Formula, Space group, Case, Method, Remark, Result
a-SiC:H with 42 at.% H (modeled as Si40C44H60), -, "reaction Si-CH3 + HCl → Si-Cl + CH4 of one molecule with one Si-CH3 bond, at one 1.89 Å bond picked as typical, with the attacked Si bonded to 4 C, and the leaving C to 3 H and 1 Si at angles of 111°, 111° and 112° to the bond, in the product", r2SCAN+rVV10, the glass is a bond-switching model, separation between the Si under attack and the incoming molecule's Cl 2.10 angstrom
beta-Ga2O3, C2/m, "C on Ga's site, tetrahedral Ga site, charge +1, C relaxed off the site, no free-carrier scattering, 1e20 defects/cm³", r2SCAN + T-matrix and Boltzmann transport, this method missed its lab check on dopants that give free carriers; the defect's scattering is probably a little low; the longest shear waves are probably too slow, average inverse phonon lifetime due to defects at 1 THz 0.82 ns⁻¹
"unpassivated, adsorbate-free Ge(001) surface, 2×1", -, "reaction SiH3Cl(g) → SiH2Cl* + H* (dissociative adsorption) at neighbouring atoms of two dimers in one row (bare Ge and bare Ge), 2.56 nm² slab cell", HSE06-D3(BJ)//r2SCAN+rVV10, r2SCAN+rVV10 missed its lab check on barriers, "E_a (relative to the adsorbed state) 0.61 eV; apparent barrier referenced to separated reactants 0.07 eV; E_a,rev 1.51 eV; effective energy barrier (largest climb from any state to any later state on the path) 0.61 eV"
CoSi2 (cobalt disilicide), Fm-3m, "unsupported (111) film with a thickness of 2.97 nm, made, 29-layer slab, Si-terminated on both sides, outermost Si–Si interlayer spacing 1.53 Å before relaxation, transport along [10-1] at 300 K", PBEsol on rescaled r2SCAN geometries, not checked against measurements, ballistic conductance per unit width at E − E_F = -0.2 eV 31.6 G₀/nm; ballistic conductance per unit width at E − E_F = -0.1 eV 29.7 G₀/nm; ballistic conductance per unit width at E − E_F = +0.1 eV 27.3 G₀/nm; ballistic conductance per unit width at E − E_F = +0.2 eV 25.3 G₀/nm
vacancy of Te beside a vacancy of Te across the layer in free-standing monolayer 2H-MoTe2, -, -, DFT-HSE06, "such sites, shapes and spins missed their lab check", "spin magnetic moment per supercell, charge state 0 0.0 μ_B; spin magnetic moment per supercell, charge state -1 1 μ_B; spin magnetic moment per supercell, charge state -2 0.0 μ_B"
fluorinated m-HfO2(-111) with 18.3 F/nm², -, "ligand transfer F* + AlCl(CH3)2 → CH3* + AlFCl(CH3), which hands CH3 to a top Hf atom (originally bonded to 5 F and 3 O), lateral cell area of 1.31 nm²", RPBE//r2SCAN+rVV10, "not checked against measurements; the starting site has a lower form; the surface is metastable, as it has a lower form", E_ads of the reactant prior to reaction (more negative = stronger binding) 0.01 eV
Hf2Si2O5N2 glass, -, "reaction Hf-N + HF → Hf-F + H-N of one molecule with one Hf-N bond, at one 2.12 Å bond picked for a low product, with the attacked Hf bonded to 3 N and 3 O, and the leaving N to 2 Si and 1 Hf at angles of 121° and 123° to the bond, in the product", r2SCAN+rVV10, a learned potential made the glass; other bonds change too; the molecule splits at another bond first; the attacked bond doesn't fully break, separation between the Hf under attack and the departing N 2.34 angstrom; separation between the Hf under attack and the incoming molecule's F 2.26 angstrom; distance between the F of the molecule and the transferred H 3.24 angstrom; distance of the transferred hydrogen atom from the leaving nitrogen atom 1.04 angstrom
F interstitial in amorphous In-Ga-Zn-O (In:Ga:Zn = 1:4:1), -, "site of a twofold-coordinated fluoride anion at charge -1, F–Ga and F–Zn distances of 1.96 and 2.11 Å respectively, Fermi energy at the conduction band edge, with respect to ½F2", HSE06 (relaxed in HSE06), a learned potential made the glass; not checked against measurements; one site in one model, E^f (q = -1) -3.07 eV
single carbon solute atom on a substitutional site 4.4 Å below the (110) surface of molybdenum, -, C does not stay on-site when relaxed, r2SCAN+rVV10 on rescaled rev-vdW-DF2 geometries, the same calculation in rev-vdW-DF2 missed its lab check on pure metals, "energy cost of replacing one molybdenum atom by carbon, relative to gaseous CH4 less 2 H2 and to solid molybdenum 4.13 eV"
CH2NCH(a) → CHNCH(a) + H(a) on CoAl(110)-Al/Co, -, -, optB88-vdW//rev-vdW-DF2, the same calculation in rev-vdW-DF2 missed its lab check, E_a from the adsorbed reactant 0.94 eV
bixbyite indium sesquioxide, Ia-3, "Ga–vacancy defect pair (Ga_In–V_In), charge 0, spin 1/2, on the In site with 6 O at a mean 2.19 Å and the In site with 6 O at a mean 2.19 Å, about C1 symmetry, nucleus: O with 1 O at 1.31 Å and 2 In at 2.45 to 2.49 Å, with the most spin", DFT-HSE06, -, ¹⁷O HFC principal value A_ii (lowest in magnitude) 32.4 MHz; ¹⁷O principal hyperfine coupling constant (middle by magnitude) 37.7 MHz; ¹⁷O HFC principal value A_ii (greatest in magnitude) -226 MHz; core contribution to the ¹⁷O Fermi contact term 72.6 MHz
"W/o-Hf0.5Zr0.5O2/W stack in short circuit ((001)-oriented Pca2_1 film, (110)-oriented metal)", -, "8 cation planes thick, ordered alloy, bcc W strained to fit the film, abrupt single-domain model, polarization counted from cubic fluorite, with 1/6 O removed for each outermost cation at its top interface, polarized toward the top interface", PBEsol on r2SCAN+rVV10 geometries, not checked against measurements, normal component of the electric field within the film (negative if directed against the polarisation) 0.7 MV/cm
amorphous In-Ga-Zn oxide (In:Ga:Zn = 2:1:2), -, "O atom (bonded to 3 In and 1 Zn; 2.98 Å from the defect) at interstitial H (charge +1; as a hydroxyl; nearest metals Zn at 2.4 Å, Zn at 2.5 Å, In at 2.8 Å, Ga at 3.0 Å and In at 3.1 Å)", LAK on r2SCAN geometries, such values missed their lab check; a learned potential made the glass, ¹⁷O quadrupolar coupling constant C_Q -3.04 MHz
crystalline InGaZnO4 (R3m) at a substitutional Sc doping level of 3.1×10²¹/cm³ (Ga-site fraction 25%), -, "Ga/Zn layer-ordered crystal, periodic neutral dopants, pristine r2SCAN cell, no SOC", HSE06 on r2SCAN geometries, not checked against measurements, number of free carriers per dopant atom in the host bands 0.00; calculated band gap of the pristine host 2.996 eV; calculated energy gap between the highest occupied and lowest unoccupied bands of the doped cell on the k-point mesh 3.238 eV
InGaZnO4 in the amorphous phase, -, "O atom (bonded to 3 In and 1 Zn; 3.62 Å from the defect) at interstitial H (charge +1; as a hydroxyl; nearest metals Ga at 2.3 Å, In at 2.7 Å, In at 2.8 Å, Ga at 2.8 Å and In at 3.0 Å)", DFT-r2SCAN, "such values missed their lab check; a learned potential made the glass; the sign means little, as η is near 1", ¹⁷O quadrupolar coupling constant C_Q -1.92 MHz; asymmetry η_Q of the quadrupole coupling tensor 0.97
gas-phase ion-pair formation e⁻ + TiCl3(OMe) → TiCl3⁻ + OCH3⁺ (rearranged) + e⁻, -, -, PBE0-D3(BJ)//ωB97X-D3(BJ), not checked against measurements, thermochemical threshold E_th(0 K) 9.21 eV